Simulation summary

Calculations on Hg3MgS4 (P-43m) with hybrid DFT (HSE06) yield a calculated electronic band gap of 1.3 eV.